DFT results

initially bare Mo(110), then modified (added F: 1.2 per nm²), recoil ejection of MoF from the surface, kick along the outward normal to the group MoF as a whole with ligands that it shared with its neighbours, which has 10 Mo-Mo and 2 F-Mo bonds to the surface and whose Mo lies 1.48 Å below the highest atom, 0.84 nm² cell at 0 K, one trajectory after a recoil of 9.008 eV / r2SCAN molecular dynamics / magnetization integrated over the atomic spheres of the MoF at 144.28 fs 3.93 Bohr magnetons / magnetization integrated over the atomic spheres of the MoF at 185.59 fs 3.94 Bohr magnetons / magnetization integrated over the atomic spheres of the MoF at 240.6 fs 3.95 Bohr magnetons